Calculated properties

hybrid DFT (HSE06) gives the (Ge_{Ga}–F_{N}) defect complex in gallium mononitride (net spin moment: 0 μB for charge +3, 1 μB for charge +2) (remark: one charge is never the lowest (negative U); the pair isn't bound at some charges; one vibration describes it poorly; such values missed their lab check) a HR factor, q = +3, starting at the q = +2 geometry of 39, an effective vibrational quantum ħΩ at charge +3 along the generalized coordinate Q between charge states +3 and +2 of 35 meV and an effective vibrational quantum ħΩ at charge +2 along the generalized coordinate Q between charge states +3 and +2 of 32 meV.
B3LYP-D4/C-PCM gives the first transition state in the aqueous oxidation of the Si-Ge bond of SiH3-GeH3 (a cluster model of SiGe) by H2O2 with HF (3 further explicit waters, etchant at 1 mol/L, its parts already together, multistep oxidation; at this point: Si-O forms and 4 H transfers) a Si–Ge distance to the leaving group of 2.513 Å, a magnitude of the unstable-mode frequency of 468 1/cm, a length of the partially formed Si-O bond of 1.943 Å and a bond angle between the attacking and departing groups of 174 deg.
DFT (r2SCAN) gives oxygen interstitial close to the amorphous ZrO₂/amorphous Al₂O₃ interface (5.1 Å from interface 2 in a-Al₂O₃, bonded to 2 O for q = +2 and to 3 Al for q = -2, E_F at the VBM of a-ZrO₂, relative to O₂ molecules) (remark: one site in one model; the defect moves or rebonds away from this site; not converged with the cell's size; not checked against measurements) a formation energy (q = -2) of 3.21 eV.
rev-vdW-DF2//r2SCAN+rVV10 gives the reaction O-H* + Zr(NMe2)4 → O-Zr(NMe2)3* + HNMe2 (first ligand exchange) on amorphous SiO₂ surface with 4.1 OH groups per square nanometer (slab area 1.45 nm² per cell) (remark: not checked against measurements; one patch of a glass that a learned potential made; other bonds change too) a net energy change from isolated reactants to isolated products of -1.51 eV, a reaction energy from isolated reactants to adsorbed products (before desorption) of -2.28 eV and a volatile by-product desorption energy of 0.77 eV.
DFT (r2SCAN) predicts that an In atom (bonded to 5 O; to 6 O without the defect; 3.90 Å from the defect) at an O vacancy holding one H (charge -1; as H on metal; the missing O was bonded to 1 In, 2 Ga and 1 Zn; nearest metals Ga at 1.7 Å, Zn at 2.1 Å, In at 2.3 Å, Ga at 2.6 Å and Ga at 3.4 Å) in amorphous multicomponent oxide with In, Ga and Zn cations in a mole ratio of 1:4:1 (remark: such values missed their lab check, which had only other elements; a learned potential made the glass; metals trap two of the electrons, and in HSE06 such forms are almost never as stable as charge +1; includes a lasting rearrangement of the glass) has a ¹¹⁵In quadrupolar coupling constant C_Q of -249 MHz and a quadrupolar asymmetry parameter η_Q of 0.67.
DFT (r2SCAN) predicts that Cl at an interstitial site in amorphous In-Ga-Zn oxide (In:Ga:Zn = 1:2:1 at. ratio) (charge -1, as a chloride ion, with Cl bonded to Zn at 2.27 Å, Zn at 2.57 Å) (remark: a learned potential made the glass) has a highest harmonic LVM wavenumber of the defect in a rigid host of 287 1/cm and a net Bader charge of that chlorine atom of -0.68 e.
DFT (r2SCAN) predicts that Re_{Al} in alpha-aluminum(III) oxide (R3̄c, #167) (net spin moment: 2 μB for charge 0, 1 μB for charge -1) (remark: a lower electronic state was found; the carrier changes its orbital on the way; such barriers missed their lab check, and real ones can be far lower) has a Marcus activation energy for electron capture by the defect in charge state 0 of 0.11 eV.
rev-vdW-DF2//r2SCAN+rVV10 predicts that the etch step (*Ge)2(*GeH)SiH + H2O2(g) → (*Ge)(*GeH)SiH(OH) + *Ge(OH) (H2O2 breaking the Si-Ge back bond) on (100) surface of Si₀.₅Ge₀.₅ in the 2×1 reconstruction with one H at each end of every dimer (Si center, neighbors before reaction H (1.49 Å), Ge (2.38 Å), Ge (2.39 Å) and Ge (2.45 Å), scission of the 2.39 Å bond, 1.22 nm² cell) (remark: not checked against measurements; one random arrangement of the alloy) has an E_ads of the reactant (negative if bound) of -0.29 eV and an E_rxn (product minus isolated reactants) of -3.48 eV.
DFT-PBEsol gives Co replacing Ta at a ⟨100⟩ dislocation of edge character in cubic elemental tantalum (Im3̄m, #229) (Burgers vector b = ⟨100⟩, ξ = ⟨011⟩, glide on (011), linear defect density of 1 per 9.3 Å) a Co nearest-neighbour distance in bulk of 2.76 Å and a Löwdin atomic charge on Co (bulk) of 0.42 e.
PBEsol ΔSCF on r2SCAN geometries predicts that the (Y_{Ti}–Mg_{Ti}) defect complex in anatase (titanium(IV) oxide) (charge -1, atom: O with 1 O at 1.49 Å, 1 Mg at 1.98 Å, 1 Ti at 2.02 Å and 1 Y at 2.25 Å, 2.0 Å from the defect) (remark: such values missed their lab check) has an O 1s BE shift vs. pristine crystal of 2.32 eV.
PBEsol + Landauer transport predicts that B segregated to the Σ17 (530)[001] symmetrical tilt grain boundary in body-centered cubic W (interstitial solute, areal density 3.42 nm⁻²) (remark: the same calculation in r2SCAN missed its lab check on pure metals' clean boundaries; the solute changed the boundary's structure; the functionals differ widely on the added resistance; may not be converged) has a solute-induced increase in specific grain boundary resistance of -0.060 fΩ m², a resistance-area product of 1.33 fΩ m², a mean probability of electron backscattering at the interface of 55.1 % and a conductance per area from the Landauer formula of 0.4140 ×10¹⁵ S/m².
rev-vdW-DF2//r2SCAN+rVV10 predicts that the ligand transfer F* + BBr3 → Br* + BFBr2, which hands Br to a top Sc atom (originally bonded to 5 F) on ScF3(100) at its fivefold site (1.62 nm² cell) (remark: r2SCAN+rVV10 missed its lab check on barriers; a higher saddle may lie on the way; a lower path may exist; the saddle covers only a later part of the step) has an intrinsic barrier from the adsorbed state of 0.27 eV and a ΔE_TS (relative to the separated reactants) of -0.88 eV.
DFT (r2SCAN) gives an O atom (bonded to 2 Ga and 2 Zn; to 1 Ga and 2 Zn without the defect; 2.81 Å from the defect) at an O vacancy holding two H (charge +2; as one H on metal and a hydroxyl; the missing O was bonded to 2 In and 2 Zn; nearest metals In at 2.1 Å, In at 2.1 Å, Zn at 2.2 Å, Zn at 2.5 Å and Ga at 3.4 Å) in amorphous InGaZnO4 (cooled at 3 K/ps) (remark: such values missed their lab check; a learned potential made the glass) a C_Q(¹⁷O) of 1.75 MHz and a quadrupolar asymmetry parameter η_Q of 0.23.
RPBE gives Rh-substituting Nb at the [001] symmetric tilt Σ5 (310) grain boundary in CsCl-type RhAl (1 solute atom per 0.84 nm²) (remark: not checked against measurements) a minimum segregation energy over all sites, relative to a substitutional site in bulk RhAl (negative if bound) of -1.58 eV.
LAK on r2SCAN geometries predicts that a Ga atom (bonded to 4 O; 2.99 Å from the defect) at an O vacancy holding one H (charge +1; as H on metal; the missing O was bonded to 2 In, 1 Ga and 1 Zn; nearest metals Ga at 1.7 Å, In at 2.2 Å, In at 2.3 Å, Zn at 2.7 Å and Ga at 3.2 Å) in amorphous multicomponent oxide with In, Ga and Zn cations in a mole ratio of 3:1:1 (remark: such values missed their lab check; a learned potential made the glass; includes a lasting rearrangement of the glass; the sign means little, as η is near 1) has a ⁷¹Ga C_Q of 14.6 MHz.
r2SCAN with semicore states predicts that a Ga atom (bonded to 5 O at 1.87 to 2.25 Å) in amorphous In-Ga-O with In:Ga = 2:1 (quenched structure 3, no defects) (remark: such values missed their lab check; a learned potential made the glass) has a ⁷¹Ga C_Q of 16.7 MHz.
r2SCAN on HSE06 geometries gives the (V_{Zn}–Ag_{Zn}) defect complex in zinc monoxide (charge +1, spin 1, about C1 symmetry, nucleus: O with 3 Zn at 1.92 to 1.93 Å, 3.45 Å from the atom with the most spin) (remark: the ground state is unsure; in a test radical the isotropic part was over 25% off the all-electron value) an isotropic hyperfine interaction with the oxygen-17 nucleus of -7.30 MHz and an anisotropic part b of the ¹⁷O hyperfine interaction (A∥ = a_iso + 2b) of -7.93 MHz.
LDA on r2SCAN+rVV10 geometries predicts that an isolated slab with 6 metal-atom layers built from bulk P21/c ZrO₂ in the (010) orientation (H₂O adsorbed on both faces, 2 per 27 Å² on each) (remark: not checked against measurements; sensitive to the arrangement of H) has a magnitude of the vacuum potential step across the slab of 0.00 eV.
HSE06 + a hydrogenic model with r2SCAN's band mass predicts that Auᵢ in rhombohedral dibismuth triselenide (R3̄m, #166) (remark: a lower state may be missing; spin-orbit coupling matters here, and is left out; less sure for a partly filled d or f shell; this method missed its lab check) has a trap level E_t − E_v (+/0) of 0.84 eV and a trap depth E_c − E_t (+/0) of 0.00 eV.
HSE06+D3(BJ) predicts that a regular bond between Hf and O near the interface of amorphous HfO₂ on monolayer MoS₂ (2.1 Å into the amorphous HfO2 from interface 1, total charge 0, reaction: Hf-O + HF → Hf-F + H-O) (remark: one path at one site in one model; the start was held apart, and is no minimum; not checked against measurements) has a reaction energy ΔE_r (E_FS − E_IS) of -1.31 eV.
RPBE on rescaled PBEsol geometries predicts that the (553) surface of Ni (Fm-3m) (unreconstructed, vicinal to (111)) (remark: not checked against measurements) has a WF of 4.59 eV. When Ni (Fm-3m) is measured, the work function is 5.22 eV.
LAK on r2SCAN geometries gives a Ga atom (bonded to 4 O; 3.66 Å from the defect) at an O vacancy holding one H (charge -1; as H on metal; the missing O was bonded to 2 Ga and 1 Zn; nearest metals Zn at 1.7 Å, Ga at 1.9 Å, Zn at 2.5 Å, Zn at 3.0 Å and Ga at 3.1 Å) in amorphous Ga-Zn-O with Ga:Zn = 1:1 (remark: such values missed their lab check; a learned potential made the glass; metals trap two of the electrons; includes a lasting rearrangement of the glass; the sign means little, as η is near 1) a ⁷¹Ga C_Q of -19.7 MHz.
harmonic transition-state theory on RPBE//rev-vdW-DF2 gives the reaction AlI3* → AlI2* + I* on Al-terminated θ-CuAl2(001) precovered with 2.2 dmap per nm² (1.83 nm² cell, dmap: 1-dimethylamino-2-propoxide) (remark: the surface itself rearranges; may be too fast, as any rise to the separated fragments isn't counted) a log10 of the rate constant of the forward reaction in s⁻¹ at 200 °C of 11.5, a log10 of the rate constant of the forward reaction in s⁻¹ at 300 °C of 11.7 and a log10 of the rate constant of the forward reaction in s⁻¹ at 400 °C of 11.9.
ωB97M-V//ωB97X-D3(BJ) predicts that gaseous Co(NO)(NMe3) (name: nitrosyl(trimethylamine)cobalt) (remark: not checked against measurements; the ion is at best metastable; spin-contaminated) has an adiabatic electron affinity (optimised anion fragmented but still loosely held together) of -0.22 eV.
RPBE//r2SCAN+rVV10 gives the reaction Al* + 3 F* + 2 N2H4(g) → Al vacancy + AlF3(N2H4)2(g) at a top Al atom (originally bonded to 6 F) on α-AlF₃(011̄2) at the hexacoordinated surface site (1.92 nm^2 surface supercell) (remark: not checked against measurements) a net reaction energy per atom removed of 1.20 eV.
PW6B95-D3(BJ)//ωB97X-D3(BJ) gives the gas-phase ligand exchange Mo((CH3)3CN)2Cl2 + SiH3N(CH3)2 → Mo((CH3)3CN)2(N(CH3)2)Cl + SiH3Cl (remark: not checked against measurements) a H(products) − H(reactants) at 298 K of 6.2 kJ mol⁻¹.
DFT (r2SCAN) gives a Zn atom (bonded to 4 O; 3.98 Å from the defect) at an O vacancy (charge +2; the missing O was bonded to 2 In and 2 Zn; nearest metals In at 2.4 Å, Zn at 2.5 Å, Zn at 2.7 Å, In at 2.8 Å and Zn at 2.9 Å) in amorphous In-Zn-O with In:Zn = 1:2 (remark: such values missed their lab check; a learned potential made the glass; includes a lasting rearrangement of the glass) a ⁶⁷Zn quadrupole coupling constant (C_Q) of 22.1 MHz and a quadrupolar asymmetry parameter η_Q of 0.77.
LAK on r2SCAN geometries predicts that an O atom (neighbours Zn at 1.93 Å (which has 4 O), In at 2.13 Å (6 O), In at 2.20 Å (5 O); 2.59 Å from the defect) at interstitial H (charge -1; as H on metal; nearest metals In at 1.9 Å, In at 2.1 Å, Zn at 2.7 Å, Zn at 2.9 Å and In at 3.1 Å) in amorphous multicomponent oxide with In, Ga and Zn cations in a mole ratio of 5:1:6 (remark: such values missed their lab check; a learned potential made the glass; usually not the lowest form at this charge) has a C_Q(¹⁷O) of 2.12 MHz and a quadrupolar asymmetry parameter η_Q of 0.48.
harmonic transition-state theory on r2SCAN+rVV10//rev-vdW-DF2 predicts that the reaction Rh(acac)(cod)* → Rh(cod)* + acac* on Rh(211) precovered with 7.9 NH per nm² (1.78 nm² cell, acac: acetylacetonate, cod: 1,5-cyclooctadiene) (remark: the same calculation in rev-vdW-DF2 missed its lab check on clean surfaces' barriers; any barrier to entering the layer is left out; the slab's lower magnetic state isn't used; may be too fast, as any rise to the separated fragments isn't counted) has a log10 γ (reaction probability per gas-phase collision with the surface, no blocking by the layer, 300 °C) of -0.2.
r2SCAN+rVV10 gives a single Co adatom at a type-A step edge (square microfacet) of Au(111) a d(Au)_min at the bottom of the step of 2.54 Å, an AIM atomic charge at the step's foot of 0.57 e and an absolute Hirshfeld spin moment at the foot of the step of 2.15 μB.
hybrid DFT (HSE06) predicts that Ptᵢ in tetragonal zirconium(IV) silicate (I4₁/amd, #141) (ground-state configuration along the migration path) (remark: a rival form or path lies close; not checked against measurements) has a lowest principal elastic dipole moment at charge 0 (positive sign: defect expands the lattice) of 11.9 eV, a median of the three elastic dipole tensor eigenvalues for the defect with charge 0 (positive when the crystal tends to expand) of 16.5 eV and a largest eigenvalue of the defect force-dipole tensor at charge 0 (positive when the defect expands the lattice) of 21.4 eV.
harmonic transition-state theory on rev-vdW-DF2 gives the reaction N2O* → NO* + N* on Mo(110) precovered with 1.7 C6H6 per nm² (1.75 nm² cell) (remark: this method missed its lab check on clean surfaces' barriers; an adsorbed state may be short-lived; it may split as it lands; the barrier may be too high, as the path starts above the reactants' lowest state; the layer rearranges into a higher form than its reference, and a lower one may exist; a lower path, on which other bonds change too, may exist) a log10 of the rate constant of the forward reaction in s⁻¹ at 200 °C of 5.4, a log10 of the rate constant of the forward reaction in s⁻¹ at 300 °C of 6.8 and a log10 of the rate constant of the forward reaction in s⁻¹ at 400 °C of 7.8.